Calculated properties

| Crystal | Space group | Theory | Result |
|---|---|---|---|
| AmAt₂·2H₂O | C2/c | r²SCAN | magnitude of ms(Am) with SOC 6.35 Bohr magnetons; total spin moment (SOC included) 6.88 μB per formula unit |
| CrRe2O8 | C2/m | r2SCAN+U+rVV10 | magnitude of ms(Cr) with SOC 2.83 Bohr magnetons |
| Tl₂WBr₆ | I4/m | r2SCAN+U+rVV10 | magnitude of ms(W) with SOC 1.35 Bohr magnetons |
| Ce₂SbS₅Br | P2₁/c | r²SCAN | magnitude of ms(Ce) with SOC 0.99 Bohr magnetons; total spin moment (SOC included) 1.98 μB per formula unit |
| CrAu₈Ga₂ | C2/m | r²SCAN | magnitude of ms(Cr) with SOC 3.79 Bohr magnetons; total spin moment (SOC included) 4.26 μB per formula unit |
| Pb₂AcFeO₆ | R3 | r2SCAN+U | magnitude of ms(Fe) with SOC 4.01 Bohr magnetons |
| NiPt | Pmmm | r²SCAN | magnitude of ms(Ni) with SOC 0.90 Bohr magnetons |
| Rb₃Sc₃USe₈ | R-3m | r2SCAN+rVV10 | magnitude of ms(U) with SOC 1.81 Bohr magnetons; total spin moment (SOC included) 1.89 μB per formula unit |
| Yb₂MgIrO₆ | R-3 | r²SCAN | magnitude of ms(Yb) with SOC 0.67 Bohr magnetons; total spin moment (SOC included) 2.51 μB per formula unit |
| Ag2OsBr6 | R-3 | r2SCAN+rVV10 | magnitude of ms(Os) with SOC 1.02 Bohr magnetons |
| BaCoNpO₅ | C2/c | r2SCAN+U | magnitude of ms(Co) with SOC 2.47 Bohr magnetons; magnitude of ms(Np) with SOC 0.99 Bohr magnetons; total spin moment (SOC included) 3.94 μB per formula unit |
| Gd₂O₂Te | I4/mmm | r²SCAN | magnitude of ms(Gd) with SOC 6.82 Bohr magnetons |